Simulation summary

[PBEsol] HfTi2Se, (110) film, about 10 Å thick (on the ordered crystal's own axes): unit cell dimension a = 5.183 Å, unit-cell edge length b = 7.921 Å, mean NN distance = 2.564 Å, geometric thickness (center to center of the outermost atoms) = 8.690 Å
[PET-OMat-S (machine-learned potential)] W4CoCuAl10 (P4/mmm): elastic stiffness constant C44 = 93.73 GPa, νH = 0.242
[HSEsol] intermetallic TiNbWRu (Pmmm), neutral Nb-on-Ru antisite (NbRu), supercell size: 32 atoms: electronic DOS in a window of about ±0.4 eV centered on the Fermi energy = 0.544 states/eV per atom
[PBEsol] MoN (P31c), Cu substituting for Mo (site 1 of 2), 1 in 16: unit cell dimension a = 5.686 Å, cell length c = 5.601 Å, mean distance between the dopant and its 6 nearest neighbours = 2.190 Å, relative variation of the volume per atom = -0.284 %